First-principles data

tetragonal CaY2SnC (P4/mmm, No. 123)
functional: r2SCAN meta-GGA
modulus of rigidity (G): 64.4 GPa
Young's modulus E: 150 GPa
Poisson's ratio: 0.17
ρ_calc: 4.87 g/cm³
hydrostatic bulk modulus: 74.7 GPa
elastic anisotropy index Aᵁ: 0.07

BiGaO2S (P4mm)
functional: r2SCAN meta-GGA
modulus of rigidity (G): 45.4 GPa
Young's modulus E: 120 GPa
Poisson's ratio: 0.32
ρ_calc: 7.05 g/cm³
hydrostatic bulk modulus: 105 GPa
elastic anisotropy index Aᵁ: 1.5

monoclinic EuAl3(BO3)4 (C2, No. 5)
functional: r2SCAN meta-GGA
modulus of rigidity (G): 65.2 GPa
Young's modulus E: 176 GPa
Poisson's ratio: 0.35
ρ_calc: 4.27 g/cm³
hydrostatic bulk modulus: 187 GPa
elastic anisotropy index Aᵁ: 3.4

monoclinic CaMo2O7 (P21, No. 4)
functional: r2SCAN meta-GGA
modulus of rigidity (G): 13.0 GPa
Young's modulus E: 32.9 GPa
Poisson's ratio: 0.26
ρ_calc: 3.08 g/cm³
hydrostatic bulk modulus: 22.0 GPa
elastic anisotropy index Aᵁ: 2.9

Ag2Au8Ge (P4/mmm)
functional: r2SCAN meta-GGA
modulus of rigidity (G): 21.7 GPa
Young's modulus E: 61.5 GPa
Poisson's ratio: 0.42
ρ_calc: 15.6 g/cm³
hydrostatic bulk modulus: 126 GPa
elastic anisotropy index Aᵁ: 0.94

orthorhombic TmNiSn (Pnma, No. 62)
functional: r2SCAN meta-GGA
modulus of rigidity (G): 47.4 GPa
Young's modulus E: 123 GPa
Poisson's ratio: 0.30
ρ_calc: 9.85 g/cm³
hydrostatic bulk modulus: 102 GPa
elastic anisotropy index Aᵁ: 0.45

tetragonal Mg4Pt5In (P4/mmm, No. 123)
functional: r2SCAN meta-GGA
modulus of rigidity (G): 62.1 GPa
Young's modulus E: 162 GPa
Poisson's ratio: 0.31
ρ_calc: 12.4 g/cm³
hydrostatic bulk modulus: 141 GPa
elastic anisotropy index Aᵁ: 0.69

monoclinic La3In2Al4 (C2/m, No. 12)
functional: r2SCAN meta-GGA
modulus of rigidity (G): 45.9 GPa
Young's modulus E: 110 GPa
Poisson's ratio: 0.20
ρ_calc: 5.16 g/cm³
hydrostatic bulk modulus: 58.6 GPa
elastic anisotropy index Aᵁ: 0.34

orthorhombic YAsO (Imm2, No. 44)
functional: r2SCAN meta-GGA
modulus of rigidity (G): 37.1 GPa
Young's modulus E: 98.6 GPa
Poisson's ratio: 0.33
ρ_calc: 5.40 g/cm³
hydrostatic bulk modulus: 95.7 GPa
elastic anisotropy index Aᵁ: 3.9

rhombohedral RbSmS2 (R-3m, No. 166)
functional: r²SCAN+rVV10
modulus of rigidity (G): 28.7 GPa
Young's modulus E: 71.5 GPa
Poisson's ratio: 0.25
ρ_calc: 4.42 g/cm³
hydrostatic bulk modulus: 46.6 GPa
elastic anisotropy index Aᵁ: 0.61

tetragonal Y2RuInC (P4/mmm, No. 123)
functional: r2SCAN meta-GGA
modulus of rigidity (G): 58.1 GPa
Young's modulus E: 149 GPa
Poisson's ratio: 0.28
ρ_calc: 6.80 g/cm³
hydrostatic bulk modulus: 107 GPa
elastic anisotropy index Aᵁ: 1.4

Si2SeS3 (Cm)
functional: r²SCAN+rVV10
modulus of rigidity (G): 7.3 GPa
Young's modulus E: 18.9 GPa
Poisson's ratio: 0.30
ρ_calc: 2.52 g/cm³
hydrostatic bulk modulus: 11.8 GPa
elastic anisotropy index Aᵁ: 32

Co3GaC (Pm-3m)
functional: r2SCAN meta-GGA
modulus of rigidity (G): 110 GPa
Young's modulus E: 282 GPa
Poisson's ratio: 0.29
ρ_calc: 8.29 g/cm³
hydrostatic bulk modulus: 220 GPa
elastic anisotropy index Aᵁ: 0.34

monoclinic C9H9ClO3 (P21, No. 4)
functional: r²SCAN+rVV10
modulus of rigidity (G): 4.7 GPa
Young's modulus E: 12.4 GPa
Poisson's ratio: 0.33
ρ_calc: 1.55 g/cm³
hydrostatic bulk modulus: 11.5 GPa
elastic anisotropy index Aᵁ: 3.9

cubic Dy6Mn23 (Fm-3m, No. 225)
functional: r2SCAN meta-GGA
modulus of rigidity (G): 60.0 GPa
Young's modulus E: 139 GPa
Poisson's ratio: 0.16
ρ_calc: 7.23 g/cm³
hydrostatic bulk modulus: 68.4 GPa
elastic anisotropy index Aᵁ: 0.01

orthorhombic BaSrMgS3 (Pnma, No. 62)
functional: r²SCAN+rVV10
modulus of rigidity (G): 28.0 GPa
Young's modulus E: 70.8 GPa
Poisson's ratio: 0.26
ρ_calc: 3.69 g/cm³
hydrostatic bulk modulus: 50.2 GPa
elastic anisotropy index Aᵁ: 0.05